DFT results

CaMg3Ta2N6 in P1 / PBEsol / hole eff. mass (directional harmonic avg.) 2.038 m_0 / modulus of rigidity (Hill average) 44.53 GPa / Young's modulus (Voigt–Reuss–Hill average) 118.2 GPa / polycrystalline Poisson's ratio ν (Hill average) 0.328 / aggregate compressional wave velocity VP 5.576 km s⁻¹
Ba4BiBrSTe in No. 119 / PBEsol / formation energy -1.71 eV/atom